compound & system & method & remark & E$_{form}$ [eV] \\
\hline
α-PbCl2-type manganous fluoride & neutral Li interstitial, 24-atom supercell, Mn-rich conditions & r²SCAN+rVV10 & not the ground state & 1.72 \\